Computed values

formula & system & method & strain energy [meV atom⁻¹] & average of the two in-plane principal stresses (tension taken as positive) [GPa] \\
\hline
InN & -0.75% biaxial strain in the (11-20) plane & PW91 & 1.198 & -1.544 \\